DFT results

- Rb2UCl5 (space group Pnma): r²SCAN+U minimum U–Cl interatomic distance 2.80 angstrom, minimum Rb–Cl interatomic distance 3.28 angstrom
- Fe2Pt9Ag (space group P4/mmm): r²SCAN plasma frequency 5.14 eV, rms Fermi velocity ⟨v_F²⟩^(1/2) 4.60 ×10⁵ m/s, ρλ 10.1 ×10⁻¹⁶ Ω m², plasma frequency along the direction where it is lowest 4.69 eV, ω_p,max 5.34 eV, ρλ along the most favorable axis 9.16 ×10⁻¹⁶ Ω m²